the study of adsorption in HSE06 (starting from r²SCAN+rVV10's structures) run on half-Heusler RhScTe, (110) face (remark: at this coverage) finished: adsorption energy of H by HSE06 = -0.36 eV
the study of adsorption in HSE06 (starting from r²SCAN's structures) run on CHf2Sb2 [P-3m1], (0001) face finished: adsorption energy of H by HSE06 = 0.72 eV
the study of adsorption in HSE06 (starting from r²SCAN's structures) run on Ga2Al5IrO12 [P-1], (100) surface finished: adsorption energy of H by HSE06 = 1.96 eV
the study of adsorption in HSE06 (starting from r²SCAN's structures) run on AlCuP4Si2 [I-4], (100) face, slab: large (remark: at this coverage) finished: adsorption energy of H by HSE06 = -0.10 eV
the study of adsorption in HSE06 (starting from r²SCAN's structures) run on NiSn2 [Fm-3m], (111) face finished: adsorption energy of H by HSE06 = -0.01 eV
the study of adsorption in HSE06 (starting from r²SCAN's structures) run on ScB2C [P42/mbc], (001) surface finished: adsorption energy of H by HSE06 = -1.12 eV, adsorption energy of CO by HSE06 = -2.62 eV, adsorption energy of H less that of CO by HSE06 = 1.50 eV
the study of adsorption in HSE06 (starting from r²SCAN+rVV10's structures) run on RhS6Sc3 [Fdd2], (100) face, slab: large finished: adsorption energy of H by HSE06 = -0.63 eV
the study of adsorption in HSE06 (starting from r²SCAN's structures) run on Al2As4SiZn [I-42m], (102) face, slab: large finished: adsorption energy of H by HSE06 = -0.21 eV